First-principles data

At the r2SCAN level, a Na-on-Sc substitution (site 1 of 2) in Y3ScO6 (R-3, No. 148) (1 in every 4 substituted) shows a length of lattice vector a of 9.470 Å, a lattice parameter c of 11.01 Å, an average bond length at the dopant site (6 nearest neighbors) of 2.263 Å and a change in cell volume per atom of 1.067 %.
At the r2SCAN level, a Sb atom occupying a Te lattice site (Sb_Te) in tin ditelluride (No. 205) (1 of 16 replaced) shows a length of lattice vector a of 7.571 Å, an average bond length at the dopant site (4 nearest neighbors) of 2.996 Å and a change in cell volume per atom of -1.376 %.
At the r2SCAN level, a Bi atom occupying a Sn lattice site (Bi_Sn) (site 3 of 3) in Sn₅Se₇ (No. 12) (20% Bi doping) shows a length of lattice vector a of 13.60 Å, a lattice constant b of 4.044 Å, a lattice parameter c of 12.56 Å, an average bond length at the dopant site (3 nearest neighbors) of 2.839 Å and a change in cell volume per atom of -0.020 %.
At the r2SCAN level, a Si atom occupying a N lattice site (Si_N) (site 3 of 7) in Sc₃In₂Ga₂N₇ (No. 160) (4.76% Si doping) shows a length of lattice vector a of 3.216 Å, a lattice parameter c of 54.36 Å, an average bond length at the dopant site (6 nearest neighbors) of 2.564 Å and a change in cell volume per atom of 4.725 %.